DFT results

We ran GGA-PBE on the (001) surface of scheelite-type HfSiO4 (I41/a) (10.5 Å film) and found that its average nearest-neighbor distance ⟨d_NN⟩ is 1.742 Å, its film thickness measured between the outermost atomic centers is 9.607 Å and its shortest interatomic contact is 1.667 Å.